First-principles data

DFT-HSE06 gives PtNi2CuRu4 (space group P4mm) a lowest optical phonon at the zone centre (negative if imaginary) of 71.14 cm⁻¹.
DFT-HSE06 gives V2NbCu3 (space group P4/mmm) a lowest optical phonon at the zone centre (negative if imaginary) of 97.51 cm⁻¹.